DFT results

Crystal & System & Functional & Remark & Result \\
\hline
gaseous As(NHtBu)2 & name: bis(tert-butylamido)arsenic & ωB97M-V//ωB97X-D3(BJ) & not checked against measurements & EA_ad 0.87 eV \\
gaseous S(NEtMe)2 & name: bis(ethylmethylamido)sulfur & ωB97M-V//ωB97X-D3(BJ) & not checked against measurements; the ion is at best metastable & EA (adiabatic, anion made up of loosely associated fragments) -0.42 eV; anion VDE (anion is a weakly bound complex of fragments) 1.97 eV \\
gaseous SeMePh & name: methyl(phenyl)selenium & ωB97M-V//ωB97X-D3(BJ) & not checked against measurements; the ion is at best metastable & EA (adiabatic, anion made up of loosely associated fragments) -0.22 eV; anion VDE (anion is a weakly bound complex of fragments) 2.29 eV \\
gaseous Ga(OH)(Me-amd)2 & name: bis(N,N'-dimethylacetamidinato)(hydroxo)gallium & r2SCAN-D4//ωB97X-D3(BJ) & not checked against measurements; the ion is at best metastable; a dipole-bound anion wouldn't show in this basis & adiabatic electron affinity (rearranged anion) -0.01 eV \\